Task: estimate the HISS result for the (100) BeZnS2 surface [Pna21] (6.2 Å thick layer).
Answer: electron affinity (EA) 2.5 eV